DFT results

rhombohedral Rb2Hg(SeO3)2 (R-3m) by HSE06 → calculated smallest valence-to-conduction band separation at the same k-point 3.76 eV, calculated electronic band gap E_g with SOC included 3.67 eV, calculated SOC-corrected minimum direct gap 3.71 eV
monoclinic Ag6Si2O7 (P2/c) by HSE06 → calculated smallest valence-to-conduction band separation at the same k-point 1.76 eV, calculated electronic band gap E_g with SOC included 1.44 eV
trigonal InCrUO6 (P-31c) by HSE06 → calculated smallest valence-to-conduction band separation at the same k-point 2.86 eV, calculated electronic band gap E_g with SOC included 2.69 eV
orthorhombic ZnBeSe2 (Pmc21) by HSE06 → calculated smallest valence-to-conduction band separation at the same k-point 3.47 eV, calculated electronic band gap E_g with SOC included 3.39 eV